First-principles data

Y$_{3}$Al$_{2}$ [P4$_{2}$/mnm]; DFT (r2SCAN); highest phonon frequency ω$_{max}$: 299 1/cm; average phonon wavenumber: 155 1/cm; Debye temperature from the first moment of the phonon density of states: 298 K; width of the widest forbidden frequency range between phonon bands: 42 1/cm; zero-point energy (ZPE): 28.9 meV/atom; specific isochoric heat capacity c$_{v}$ at T = 298 K: 0.369 kJ/(kg K)
ZnRhF$_{7}$ [Imma]; DFT (r2SCAN); highest phonon frequency ω$_{max}$: 746 1/cm; highest zone-centre LO frequency: 744 1/cm; average phonon wavenumber: 295 1/cm; Debye temperature from the first moment of the phonon density of states: 567 K; width of the widest forbidden frequency range between phonon bands: 86 1/cm; zero-point energy (ZPE): 54.9 meV/atom
CuCrTeO$_{6}$ [P4$_{2}$nm]; DFT (r2SCAN) (remark: may be too low, without LO-TO splitting); highest phonon frequency ω$_{max}$: 738 1/cm
CaPd2F11 [I4/mcm]; DFT (r2SCAN) (remark: has imaginary modes; may be too low, without LO-TO splitting); highest phonon frequency ω$_{max}$: 701 1/cm
MnSe$_{2}$I$_{12}$ [C2/m]; r²SCAN+U+rVV10 (remark: has imaginary modes; may be too low, without LO-TO splitting); highest phonon frequency ω$_{max}$: 190 1/cm
Ba$_{7}$Nb(BO$_{3}$)$_{6}$ [R$\bar{3}$]; DFT (r2SCAN); highest phonon frequency ω$_{max}$: 1347 1/cm; highest zone-centre LO frequency: 1347 1/cm; average phonon wavenumber: 440 1/cm; Debye temperature from the first moment of the phonon density of states: 844 K; width of the widest forbidden frequency range between phonon bands: 165 1/cm; zero-point energy (ZPE): 81.8 meV/atom
beta-V2O5 [P21/m]; r²SCAN+rVV10; highest phonon frequency ω$_{max}$: 1123 1/cm; highest zone-centre LO frequency: 1123 1/cm; average phonon wavenumber: 425 1/cm; Debye temperature from the first moment of the phonon density of states: 816 K; width of the widest forbidden frequency range between phonon bands: 84 1/cm; zero-point energy (ZPE): 79.1 meV/atom
BaAlIrO$_{6}$ [P312]; DFT (r2SCAN) (remark: may be too low, without LO-TO splitting); highest phonon frequency ω$_{max}$: 754 1/cm
CuNb(PO4)2 [P21/m]; DFT (r2SCAN); highest phonon frequency ω$_{max}$: 1282 1/cm; highest zone-centre LO frequency: 1282 1/cm; average phonon wavenumber: 477 1/cm; Debye temperature from the first moment of the phonon density of states: 915 K; width of the widest forbidden frequency range between phonon bands: 248 1/cm; zero-point energy (ZPE): 88.7 meV/atom
Tl$_{2}$BeBr$_{4}$ [P2$_{1}$/m]; r²SCAN+rVV10; highest phonon frequency ω$_{max}$: 521 1/cm; highest zone-centre LO frequency: 521 1/cm; average phonon wavenumber: 131 1/cm; Debye temperature from the first moment of the phonon density of states: 251 K; width of the widest forbidden frequency range between phonon bands: 254 1/cm; zero-point energy (ZPE): 24.4 meV/atom
PdP$_{2}$O$_{6}$ [Pmna]; DFT (r2SCAN); highest phonon frequency ω$_{max}$: 1303 1/cm; highest zone-centre LO frequency: 1293 1/cm; average phonon wavenumber: 531 1/cm; Debye temperature from the first moment of the phonon density of states: 1018 K; width of the widest forbidden frequency range between phonon bands: 84 1/cm; zero-point energy (ZPE): 98.7 meV/atom
platinum(IV) sulfate (Pt(SO$_{4}$)$_{2}$) [C2/m]; r²SCAN+rVV10; highest phonon frequency ω$_{max}$: 1386 1/cm; highest zone-centre LO frequency: 1384 1/cm; average phonon wavenumber: 520 1/cm; Debye temperature from the first moment of the phonon density of states: 998 K; width of the widest forbidden frequency range between phonon bands: 224 1/cm; zero-point energy (ZPE): 96.8 meV/atom